Q: What does HSE12s give for triclinic Cd2Zr4O (space group No. 2)?
A: The density of electronic states g(E) within roughly 0.4 eV on either side of the Fermi level is 0.643 states/eV per atom.